First-principles data

[DFT-r2SCAN] In2NbVO8 (C2/m, No. 12), 2/2 superlattice: mean distance from V to its 4 nearest neighbours = 1.729 Å, mean distance from Nb to its 4 nearest neighbours = 1.848 Å